DFT results

compound & case & method & remark & ΔBE(O 1s) relative to the O mean in the defect-free film [eV] \\
\hline
amorphous InGaZnO4 & O atom (neighbours Zn at 1.94 Å (which has 4 O), In at 2.14 Å (5 O), In at 2.14 Å (5 O), In at 2.34 Å (7 O)), defect-free, quenched sample 7 & r2SCAN ΔSCF & not checked against measurements; a learned potential made the glass & -0.26 \\